DFT results

With r²SCAN+rVV10, we obtain for ZnAt2 (P42/nmc) a Zn–At nearest-neighbor distance of 2.72 Å.
With r2SCAN meta-GGA, we obtain for cubic Zr6Co16Al7 (#225) a Co–Al nearest-neighbor distance of 2.39 Å and a Zr–Co nearest-neighbor distance of 2.75 Å.
Calculations on rhombohedral BaPb4Cl10 (#166) with r²SCAN+rVV10 yield a Pb–Cl nearest-neighbor distance of 2.97 Å and a Ba–Cl nearest-neighbor distance of 3.10 Å.
With r²SCAN+rVV10, we obtain for triclinic C11H8Cl4N3ORe (#2) a Re–Cl nearest-neighbor distance of 2.32 Å.
With r2SCAN meta-GGA, we obtain for rhombohedral Pd4In3 (#148) a Pd–In nearest-neighbor distance of 2.73 Å and a Pd–Pd nearest-neighbor distance of 2.80 Å.
With r2SCAN meta-GGA, we obtain for rhombohedral Rb2GeTe3O12 (#166) a Te–O nearest-neighbor distance of 1.87 Å, a Ge–O nearest-neighbor distance of 1.88 Å and a Rb–O nearest-neighbor distance of 3.01 Å.
Calculations on monoclinic ordered Hf0.5Ti0.5Te2 (#10) with r²SCAN+rVV10 yield a Ti–Te nearest-neighbor distance of 2.79 Å and a Hf–Te nearest-neighbor distance of 2.85 Å.
Calculations on rhombohedral ordered LaTe0.75S0.25 (#166) with r²SCAN+rVV10 yield a La–S nearest-neighbor distance of 2.96 Å and a La–Te nearest-neighbor distance of 3.18 Å.
With r²SCAN+rVV10, we obtain for orthorhombic Ag2BiInS4 (#31) an In–S nearest-neighbor distance of 2.43 Å, an Ag–S nearest-neighbor distance of 2.54 Å and a Bi–S nearest-neighbor distance of 2.61 Å.
Calculations on Ti6RhTe2 (P-62m) with r2SCAN meta-GGA yield a Ti–Rh nearest-neighbor distance of 2.51 Å and a Ti–Te nearest-neighbor distance of 2.79 Å.
Calculations on triclinic Mg4Ag2In3 (#2) with r2SCAN meta-GGA yield a Mg–In nearest-neighbor distance of 2.99 Å and a Mg–Ag nearest-neighbor distance of 3.01 Å.
Calculations on hexagonal YMgZn (#189) with r2SCAN meta-GGA yield a Mg–Zn nearest-neighbor distance of 2.77 Å and an Y–Zn nearest-neighbor distance of 3.07 Å.